{"formula": "CrGa4Ge", "sg": "C2/m", "xc": "DFT-r2SCAN", "largest atomic magnetic moment [Bohr magnetons]": 1.82, "J_s [T]": 0.00, "spin polarization ratio at the Fermi energy (absolute value) [%]": 0.00, "energy gain of the FM state over the most stable alternative spin configuration [meV per magnetic atom]": -14}
{"formula": "Y₃N", "sg": "P6₃/mmc, hexagonal", "xc": "DFT-r2SCAN", "ΔE_f [eV atom⁻¹]": -0.91}
{"formula": "K3BaNb2Mo2O12", "sg": "Fdd2", "xc": "DFT-PBEsol", "D_calc [g/cm³]": 5.46, "ΔE vs. competing phases [meV/atom]": -1, "N(E_F) [per eV per atom]": 0.24}
{"formula": "Mn2IrPd2Be", "sg": "P4/mmm", "xc": "DFT-r2SCAN", "B_0 [GPa]": 171}